Simulation summary

Formula; Symmetry; Method; Cell volume per atom [A^3/atom]
AgPd2Zn; Fm-3m; optB88-vdW; 15.5